{"formula": "ruthenium monosilicide", "sg": "Pm-3m", "case": "Be impurity, rich limits set by the pure elements or spontaneous vacancies, ignoring other compounds", "xc": "r2SCAN", "remark": "this method missed its lab check; this route is in doubt", "activation energy for Ru-vacancy-mediated diffusion at equilibrium under Ru-rich conditions, referenced to the most stable site [eV]": 6.92, "equilibrium E_a for Ru-vacancy-assisted diffusion from the ground-state site, Si-rich [eV]": 6.11}